DFT results

[r2SCAN+rVV10 with HSE06 band edges] Fm-3m Th(100) on Amm2 BaTiO3(100) (remark: this method failed a lab check: a barrier's change between two metals on one substrate): n-type Schottky barrier = 0.278 eV, p-type Schottky barrier = 3.24 eV
[r2SCAN+rVV10] bcc Mo (111)/hexagonal WC (101̄1), coincidence cell 2: work per unit area to separate the interface into two free surfaces = 5.35 J m-2, shortest interatomic distance across the interface = 2.08 Å, ΔΦ (Mo relative to WC) = -0.241 eV
[r2SCAN+rVV10 with HSE06 band edges] tetragonal Ba₂PbO₄ (001) with a rock-salt MgO (100) overlayer: valence band offset (MgO relative to Ba₂PbO₄) = -0.0213 eV, conduction band offset (MgO relative to Ba₂PbO₄) = 4.26 eV
[r2SCAN+rVV10] Rh (001)/ZrN (001): reversible work per unit area to separate the interface into two free surfaces = 3.96 J m-2, work of adhesion (capped at twice the metal surface energy) = 3.96 J m-2, θc = 73.3 deg, interface distance d_int = 2.20 Å
[HSE06 + SOC] GaN/Al0.375Ga0.625N on AlN(0001): conduction band offset (Al₀.₃₇₅Ga₀.₆₂₅N relative to GaN) = 0.452 eV, calculated bandgap of GaN = 3.32 eV, calculated bandgap of Al₀.₃₇₅Ga₀.₆₂₅N = 4.13 eV
[r2SCAN+rVV10] trigonal MgO₂H₂ (0001)/cubic NaF (100): work per unit area to separate the interface into two free surfaces = 0.443 J m-2, shortest interatomic distance across the interface = 1.73 Å, potential step due to the interface dipole = -0.883 eV
[r2SCAN+rVV10] cubic YB₁₂ (110)/cubic ZnS (110): shortest interatomic distance across the interface = 1.95 Å, potential step due to the interface dipole = -0.238 eV
[a dielectric-dependent hybrid + SOC] BiSc₀.₂₅Al₀.₇₅O₃/NaSbO₃ interface on a (001) LaAlO₃ substrate: valence band offset (BiSc0.25Al0.75O3 relative to NaSbO3) = 1.92 eV, calculated bandgap of BiSc0.25Al0.75O3 = 3.27 eV, calculated bandgap of NaSbO₃ = 4.08 eV
[r2SCAN+rVV10 with HSE06 band edges] C2/c Nb2O5(111) on R-3m YOF(0001): valence band offset (Nb₂O₅ relative to YOF) = -0.500 eV, conduction band offset (Nb₂O₅ relative to YOF) = -3.05 eV
[r2SCAN+rVV10 with HSE06 band edges] trigonal HfSe₂ (0001) with a trigonal HfS₂ (0001) overlayer: valence band offset (HfS₂ relative to HfSe₂) = -1.09 eV, conduction band offset (HfS₂ relative to HfSe₂) = -0.245 eV
[r2SCAN+rVV10 with HSE06 band edges] cubic GaAs (100) with a monoclinic Ba₂ZnO₃ (001) overlayer: valence band offset (Ba₂ZnO₃ relative to GaAs) = -2.55 eV, conduction band offset (Ba₂ZnO₃ relative to GaAs) = 0.609 eV
[r2SCAN+rVV10 with HSE06 band edges] orthorhombic SrSn (010)/rhombohedral BaSnF₆ (011̄2) interface, coincidence cell 2 (remark: this method failed a lab check: a barrier's change between two metals on one substrate): n-type Schottky barrier = 1.20 eV, p-type Schottky barrier = 6.56 eV